VTa$_2$NbC$_4$ in Pmm2, -0.75% strain applied along the [100] axis / r2SCAN+rVV10 / strain energy per atom: 1.027 meV/atom / axial stress under uniaxial loading (tensile positive): -3.820 GPa
bismuth sulfide (Bi$_2$S$_3$) in Pnma, -2% strain applied along the [010] axis / PBE+D3(BJ) / strain energy per atom: 2.417 meV/atom / axial stress under uniaxial loading (tensile positive): -1.563 GPa
B2 IrAl, -2% strain applied along the [111] axis / DFT (LDA) / strain energy per atom: 6.456 meV/atom / axial stress under uniaxial loading (tensile positive): -7.987 GPa
Ge2CO2, sheet, -1.5% biaxial strain in its plane / PBE+D3 / strain energy per atom: 4.900 meV/atom / mean in-plane stress (σ$_{xx}$ + σ$_{yy}$)/2 (negative in compression): -2.768 N/m
Mg$_6$CuSn in Amm2, biaxially strained by +2% in the (001) plane / DFT-PBE (remark: doubtful) / strain energy per atom: 3.564 meV/atom
Fe4Co5Ni in P4/mmm, -1.5% uniaxial strain along [100] / EAM (force field) / strain energy per atom: 0.392 meV/atom / axial stress under uniaxial loading (tensile positive): -0.774 GPa
In4P2AsSb in Pmm2, +2.25% uniaxial strain along [010], other dimensions held / DFT-PBE / strain energy per atom: 3.741 meV/atom / axial stress under uniaxial loading (tensile positive): 1.842 GPa
3R-molybdenum disulfide, +1% strain applied along the [0001] axis / PBE+D3(BJ) / strain energy per atom: 0.157 meV/atom / axial stress under uniaxial loading (tensile positive): 0.525 GPa
CsPbBr$_2$Cl in P4/mmm, (110)-plane biaxial strain: +2%, cell clamped out of plane / DFT (LDA) / strain energy per atom: 5.289 meV/atom / mean in-plane normal stress in the tension-positive convention: 1.090 GPa
tetragonal bismuth oxybromide in P4/nmm, biaxially strained by +1.6% in the (001) plane / MACE-MPA-0+D3(BJ) (machine-learned potential) / strain energy per atom: 4.745 meV/atom / mean in-plane normal stress in the tension-positive convention: 2.277 GPa
rock salt silver bromide, biaxially strained by +0.5% in the (111) plane / PW91 / strain energy per atom: 0.125 meV/atom / mean in-plane normal stress in the tension-positive convention: 0.182 GPa
CN2Ta2W in Pm, no. 6, -2.4% (010) biaxial strain / PET-MAD-S 1.6 (machine-learned potential) / strain energy per atom: 27.04 meV/atom / mean in-plane normal stress in the tension-positive convention: -15.72 GPa
BiTeI, sheet, +2% biaxial strain in its plane / DFT-r2SCAN / strain energy per atom: 4.730 meV/atom / mean in-plane stress (σ$_{xx}$ + σ$_{yy}$)/2 (negative in compression): 0.718 N/m
Mg4SnGeSi2N8 in P1, -1% uniaxial strain along [001] / MACE-MPA-0 (machine-learned potential) / strain energy per atom: 0.656 meV/atom / axial stress under uniaxial loading (tensile positive): -1.813 GPa
In$_3$Ga$_2$AlN$_6$ in Cm, -1% strain applied along the [001] axis / SevenNet-0 (machine-learned potential) / strain energy per atom: 0.713 meV/atom / axial stress under uniaxial loading (tensile positive): -1.666 GPa
Sr$_2$ZrSnO$_6$ in P4/m, biaxially strained by +0.5% in the (110) plane / rigid-ion Morse (force field) / strain energy per atom: 0.797 meV/atom / mean in-plane normal stress in the tension-positive convention: 1.834 GPa